Computed values

the gas-phase reaction MoOBr3 → MoBr3 + O was studied in a collision-limit estimate on r2SCAN-D4//PBE0-D3(BJ) (remark: not checked against measurements), where its log10 of an upper bound on the high-pressure rate constant in s⁻¹ at 200 °C equals -51.3, its log10 of an upper bound on the high-pressure rate constant in s⁻¹ at 300 °C equals -39.4 and its log10 of an upper bound on the high-pressure rate constant in s⁻¹ at 400 °C equals -31.1.
the gas-phase reaction Bi(nPr)3 → Bi(nPr)2 + nPr was studied in a collision-limit estimate on ωB97M(2)//PBE0-D3(BJ) (remark: not checked against measurements), where its log10 of an upper bound on the high-pressure rate constant in s⁻¹ at 200 °C equals -2.5, its log10 of an upper bound on the high-pressure rate constant in s⁻¹ at 300 °C equals 1.5 and its log10 of an upper bound on the high-pressure rate constant in s⁻¹ at 400 °C equals 4.4.
the gas-phase reaction MgCl(OH) → MgCl + OH was studied in a collision-limit estimate on CCSD(T)//PBE0-D3(BJ) (remark: not checked against measurements), where its log10 of an upper bound on the high-pressure rate constant in s⁻¹ at 200 °C equals -33.1, its log10 of an upper bound on the high-pressure rate constant in s⁻¹ at 300 °C equals -24.5 and its log10 of an upper bound on the high-pressure rate constant in s⁻¹ at 400 °C equals -18.3.
Within a collision-limit estimate on r2SCAN-D4//PBE0-D3(BJ), the gas-phase reaction [Ag(iPr-amd)]2 → 2 Ag(iPr-amd) (iPr-amd: N,N'-diisopropylacetamidinato) (remark: not checked against measurements) is found to have a log10 of an upper bound on the high-pressure rate constant in s⁻¹ at 200 °C of -14.9, a log10 of an upper bound on the high-pressure rate constant in s⁻¹ at 300 °C of -8.5 and a log10 of an upper bound on the high-pressure rate constant in s⁻¹ at 400 °C of -4.0.
the gas-phase reaction BeI2 → BeI + I was studied in a collision-limit estimate on ωB97M-V//PBE0-D3(BJ) (remark: not checked against measurements), where its log10 of an upper bound on the high-pressure rate constant in s⁻¹ at 200 °C equals -26.2, its log10 of an upper bound on the high-pressure rate constant in s⁻¹ at 300 °C equals -18.8 and its log10 of an upper bound on the high-pressure rate constant in s⁻¹ at 400 °C equals -13.6.
Within a collision-limit estimate on ωB97M-V//PBE0-D3(BJ), the gas-phase reaction BMe2(acac) → BMe(acac) + Me (acac: acetylacetonato) (remark: not checked against measurements) is found to have a log10 of an upper bound on the high-pressure rate constant in s⁻¹ at 200 °C of -6.6, a log10 of an upper bound on the high-pressure rate constant in s⁻¹ at 300 °C of -2.2 and a log10 of an upper bound on the high-pressure rate constant in s⁻¹ at 400 °C of 0.9.
Within a collision-limit estimate on CCSD(T)//PBE0-D3(BJ), the gas-phase reaction MgCl(NHMe) → MgCl + NHMe (remark: not checked against measurements) is found to have a log10 of an upper bound on the high-pressure rate constant in s⁻¹ at 200 °C of -16.4, a log10 of an upper bound on the high-pressure rate constant in s⁻¹ at 300 °C of -10.4 and a log10 of an upper bound on the high-pressure rate constant in s⁻¹ at 400 °C of -6.3.
the gas-phase reaction SiCl2(NH2)2 → SiCl2(NH2) + NH2 was studied in a collision-limit estimate on CCSD(T)//PBE0-D3(BJ) (remark: not checked against measurements), where its log10 of an upper bound on the high-pressure rate constant in s⁻¹ at 200 °C equals -32.4, its log10 of an upper bound on the high-pressure rate constant in s⁻¹ at 300 °C equals -23.5 and its log10 of an upper bound on the high-pressure rate constant in s⁻¹ at 400 °C equals -17.2.
the gas-phase reaction ScCp2(OiPr) → ScCp2 + OiPr was studied in a collision-limit estimate on ωB97M(2)//PBE0-D3(BJ) (remark: not checked against measurements), where its log10 of an upper bound on the high-pressure rate constant in s⁻¹ at 200 °C equals -30.7, its log10 of an upper bound on the high-pressure rate constant in s⁻¹ at 300 °C equals -21.8 and its log10 of an upper bound on the high-pressure rate constant in s⁻¹ at 400 °C equals -15.6.
the gas-phase reaction Hf(OMe)3(OiPr) → Hf(OMe)2(OiPr) + OMe was studied in a collision-limit estimate on PBE0-D3(BJ) (remark: not checked against measurements), where its log10 of an upper bound on the high-pressure rate constant in s⁻¹ at 200 °C equals -31.1, its log10 of an upper bound on the high-pressure rate constant in s⁻¹ at 300 °C equals -22.1 and its log10 of an upper bound on the high-pressure rate constant in s⁻¹ at 400 °C equals -15.8.
Within a collision-limit estimate on ωB97M(2)//PBE0-D3(BJ), the gas-phase reaction ZnMe(OSiH3) → ZnMe + OSiH3 (remark: not checked against measurements) is found to have a log10 of an upper bound on the high-pressure rate constant in s⁻¹ at 200 °C of -33.8, a log10 of an upper bound on the high-pressure rate constant in s⁻¹ at 300 °C of -24.8 and a log10 of an upper bound on the high-pressure rate constant in s⁻¹ at 400 °C of -18.5.
the gas-phase reaction [InMe2(SH)]2 → 2 InMe2(SH) was studied in a collision-limit estimate on r2SCAN-D4//PBE0-D3(BJ) (remark: not checked against measurements), where its log10 of an upper bound on the high-pressure rate constant in s⁻¹ at 200 °C equals 4.7, its log10 of an upper bound on the high-pressure rate constant in s⁻¹ at 300 °C equals 7.5 and its log10 of an upper bound on the high-pressure rate constant in s⁻¹ at 400 °C equals 9.4.